First-principles data

CuPt-ordered In0.5Ga0.5Sb, neutral gallium on the antimony site (Ga_Sb) (next to 1 Ga and 3 In), 28-site supercell by DFT-PBE → average displacement of first-nearest-neighbor atoms away from the defect site -0.155 Å, max. displacement of host atoms 0.199 Å
TiZrGe2O8 (space group No. 71), neutral vacancy on the zirconium sublattice (V_Zr), 48-site supercell by DFT-PBEsol → average displacement of first-nearest-neighbor atoms away from the defect site 0.040 Å, max. displacement of host atoms 0.230 Å